MnCu₂ in #11; DFT (PBEsol); net moment: 0.00 μB/atom
Mg₄Ti₄FeRu₃Ni₄ in #215; rev-vdW-DF2 (remark: doubtful: it includes the strain energy of another functional's geometry); energy of formation: -0.30 eV/atom
Ti₄SeTe₇ in #156; r2SCAN+rVV10; energy of formation: -0.78 eV/atom
RbMg₄Bi₃ in #123; hybrid DFT (HSE06) (remark: doubtful: it includes the strain energy of another functional's geometry); energy of formation: -0.46 eV/atom
Ir₂Pb₅ in #15; PET-OMat-S (machine-learned potential); bulk modulus: 71 GPa
IrCu₂Al₄ in #65, at 6 GPa; DFT (PBEsol); density of states within about 0.2 eV of the Fermi level: 0.238 states/eV per atom
ScWN3 in R3c; DFT (r2SCAN) (remark: doubtful); hole mass (harmonic mean over directions): 1.385 m_e
Na5NpO6 in C2/m; SOGGA11; calculated smallest direct gap: 1.386 eV
MnAu₅ in #12; PET-OMat-S (machine-learned potential); shear modulus (Hill average): 20.49 GPa; Young's modulus (Hill average): 58.34 GPa; Poisson's ratio (Hill average): 0.424; longitudinal speed of sound in a polycrystal: 3.066 km/s; transverse speed of sound in a polycrystal: 1.116 km/s; elastic Debye temperature: 145.3 K
CaAuHg₃ in #107; hybrid DFT (HSE06); volume: 25.2 Å³/atom
MnGe₂ in #140; DFT (PBEsol); net moment: 0.45 μB/atom
Pt₂Ni₃Pb₄ in #156, -2.25% biaxial strain in the (0001) plane, other dimensions held; DFT (r2SCAN); mean distance to the nearest neighbour: 2.616 Å; shortest distance from Pb to its first shell of neighbours: 2.452 Å; longest distance from Pb to its first shell of neighbours: 2.893 Å
Mn₃NiAl₄ in #47; DFT (r2SCAN); lattice constant a: 3.069 Å; lattice constant b: 4.150 Å; lattice constant c: 8.336 Å; density: 5.184 g/cm³; mean distance to the nearest neighbour: 2.547 Å
WMoS₄ in #187, P-6m2 order with 50% unlike pairs; BEEF-vdW (remark: doubtful: it includes the strain energy of another functional's geometry); energy relative to the P-6m2 order with 0% unlike pairs: -1.594 meV/atom
HfTiGe in #129, +1% biaxial strain in the (110) plane; DFT (r2SCAN); volume: 17.9 Å³/atom
Ni₃Pd₃AgBi in #38, spins alternating (001) planes; DFT (PBEsol); net moment: 0.10 μB/atom
Pb₃TaTi₂O₉ in #164; MACE-MPA-0 (machine-learned potential); bulk modulus: 159 GPa
Cd₃PbSeTe₃ in #156, on the lattice of Cd3HgSeTe3; hybrid DFT (HSE06); calculated band gap: 1.09 eV
Na3Mn2BiO6 in C2/m, at 15 GPa; DFT (r2SCAN); largest spin moment on one atom: 3.604 μB
Nb₆FeBi₂ in #189, -4.5% biaxial strain in the (11-20) plane; DFT (r2SCAN); volume: 18.3 Å³/atom
Ba₃SrFe₂Se₉ in #156; WC (remark: not the ground state); net moment: 0.00 μB/atom
MgCdSeTe in #160; hybrid DFT (HSE06); calculated smallest direct gap: 1.807 eV
Nb₂Co₃Cu in #166; AM05; density of states within about 0.2 eV of the Fermi level: 1.394 states/eV per atom
Sc2SbS in R-3m; DFT (PBEsol); elastic constant C13: 69.14 GPa; elastic constant C33: 142.0 GPa; elastic constant C44: 72.28 GPa; Poisson's ratio (Hill average): 0.259; longitudinal speed of sound in a polycrystal: 5.588 km/s; transverse speed of sound in a polycrystal: 3.188 km/s